Calculations on a surface Al atom (bonded to 5 O, and to S of the adsorbate; 1.5 Å below the adsorbate-free surface's top heavy atom) beside reacted EtSH (split into C2H5S (on Al) and H (on O)) on hydroxylated α-Al2O3(1-102) (4.1 terminal OH/nm², 4.1 bridging OH/nm²) (coverage 0.82 per nm²) with HSE06 ΔSCF on r²SCAN+rVV10 geometries (remark: its lab check passed, but had no case like this; its calibration, in a metal, may not carry over; other products may be lower) yield a core-level Al 2p3/2 binding energy (from the vacuum level of the adsorbate-free surface, calibrated to one measured line) of 78.92 eV.
Calculations on a surface Al atom (bonded to H and 3 N; level with the adsorbate-free surface's top heavy atom) beside intact adsorbed SiHCl3 on clean (10-10)-oriented AlN surface (coverage 1.08 per nm²) with PBEsol ΔSCF on r²SCAN+rVV10 geometries (remark: its lab check passed, but had no case like this; partly dissociated, with a bond stretched by over 18%; its calibration, in a metal, may not carry over; at best metastable, as a reacted form is lower) yield a core-level Al 2p3/2 binding energy (from the vacuum level of the adsorbate-free surface, calibrated to one measured line) of 78.58 eV.